A C atom (bonded to 3 H and Al; one of 2 alike) of intact adsorbed AlMe2(OiPr) on Si(100)-(2×1) slab with one OH at the same end of every dimer in a row and one H at the opposite end (surface coverage 0.85 nm⁻²) was studied in r2SCAN ΔSCF on r2SCAN+rVV10 geometries (remark: its lab check passed, but had no case like this), where its C 1s core ionization energy (relative to the vacuum level of the surface with no adsorbate, calibrated using one experimental peak) equals 287.16 eV.

Zr₅Te₄ [I4/m] (after r2SCAN structural relaxation) was studied in DFT-HSE06, where its ballistic-limit conductance per cross-sectional area, current crossing the (001) plane equals 0.295 ×10¹⁵ S/m², its ballistic-limit conductance per cross-sectional area, current crossing the (100) plane equals 0.305 ×10¹⁵ S/m², its ballistic-limit conductance per cross-sectional area, current crossing the (110) plane equals 0.301 ×10¹⁵ S/m², its ballistic-limit conductance per cross-sectional area, current crossing the (101) plane equals 0.294 ×10¹⁵ S/m² and its ballistic-limit conductance per cross-sectional area, current crossing the (111) plane equals 0.293 ×10¹⁵ S/m².

Within r2SCAN + harmonic transition-state theory, a Ga DB (As_2O back-bonded) near Al₂O₃/GaAs(001) with Ga termination (0.8 Å into the GaAs from interface 1, the upper cation-terminated (001) face of GaAs against Al2O3, total charge +1, reaction: Ga-H + H in a bond of the channel → bare Ga + H2) (remark: one path at one site in one model; the bonds that change differ from those named; the reactants have a lower arrangement; only H's modes are counted; no tunnelling; not checked against measurements) is found to have a factor by which the forward reaction is faster with hydrogen than with deuterium at 125 °C of 2.7 and a factor by which the forward reaction is faster with hydrogen than with deuterium at 400 °C of 1.9.

0.781 at.% Ga-substituted Ge (Fd-3m, impurity density 3.4×10²⁰ cm⁻³) (periodically doped with neutral impurities, r2SCAN cell parameters from before doping, excluding SOC, CB edge read at the L point) was studied in TASK on r2SCAN geometries (remark: the same calculation in HSE06 missed its lab check), where its BM shift (undoped host, RBA, same hole density p) equals 0.450 eV, its optical mass m_opt of the pristine host in the rigid-band approximation (RBA) at equivalent hole doping equals 0.249 mₑ and its rigid-band unscreened plasma energy of the pristine host at equal hole density equals 1.38 eV.

Within transition-state theory on rev-vdW-DF2//r2SCAN+rVV10, the reaction O-[C4H12NSi]* + Ru(EtCp)2 → O-Ru(EtCp)* + [C4H12NSi]EtCp (Ru(EtCp)2 = bis(ethylcyclopentadienyl)ruthenium) at a full inhibitor layer of bis(dimethylamino)dimethylsilane (bound by SiMe2(NMe2)2 + H* → SiC4H12N* + C2H7N; 3.1 per nm²), less one molecule per cell, on a-Ta₂O₅ with an OH site density of 4.7 sites/nm² (supercell area 1.27 nm², p_gas = 10 Pa) (remark: not checked against measurements; from a constrained structure, not a true saddle; one patch of a glass that a learned potential made; the final products' energy is unknown; the slab has a lower form; with estimated vibrations) is found to have a log10 of the net turnover frequency in s⁻¹ at 150 °C, neglecting competing reactions of -53.5, a log10 of the net turnover frequency in s⁻¹ at 250 °C, neglecting competing reactions of -43.7 and a log10 of the net turnover frequency in s⁻¹ at 350 °C, neglecting competing reactions of -37.1.

gaseous RhCl2(OH) (name: dichloro(hydroxo)rhodium) was studied in ωB97M-V without VV10//ωB97X-D3(BJ) (remark: not checked against measurements; a ground state's spin is unsure), where its orientationally averaged static electronic polarizability equals 10.9 Å³.

Within optB88-vdW//rev-vdW-DF2, the reaction Si(CH3)3(N(C(CH3)(NCH(CH3)2))(CH(CH3)2))* → Si(CH3)2(N(C(CH3)(NCH(CH3)2))(CH(CH3)2))* + CH3* on Cu(111) (remark: not checked against measurements) is found to have a reaction energy for separately adsorbed reactants and products of 0.41 eV.

Cl_Ti defect at a depth of 4.2 Å in Si-terminated C49-TiSi₂(021) (axes a < c < b, Cl relaxes off the site) was studied in r2SCAN+rVV10 on rescaled rev-vdW-DF2 geometries (remark: the same calculation in rev-vdW-DF2 missed its lab check on pure metals; the real surface would probably be partly covered by its own adatoms), where its Cl-for-Ti substitutional energy with μ(Cl) = E(HCl, gas) − ½E(H₂, gas) and μ(Ti) = E(solid Ti) per atom equals 6.76 eV.